First-principles data

(11-20) rhombohedral RbEuS2 surface (R-3m, #166), 4.1 Å slab
functional: PBEsol
surface energy γ: 0.5 J m⁻²

Ru2CoNiGe4 (Cm), (010) surface, 9.3 Å film
functional: HSEsol
remark: doubtful: it includes the strain energy of another functional's geometry
surface energy γ: 2.0 J m⁻²

(110) cubic ZrAu2Ga surface (Fm-3m, #225), 7.0 Å slab
functional: HSE06
remark: doubtful: it includes the strain energy of another functional's geometry
surface energy γ: 1.3 J m⁻²

ScSbTe3 (Pnma), (010) surface, 6.3 Å film
functional: BEEF-vdW
remark: doubtful: it includes the strain energy of another functional's geometry
surface energy γ: 0.5 J m⁻²